When niccolite (nickel arsenide) is calculated with GGA-PBE (remark: without LO-TO splitting), the highest-frequency Γ mode without LO–TO splitting is 283 cm^-1. When HgSb (Pbca) is calculated with revTPSS, the atomic volume is 29 Å³/atom.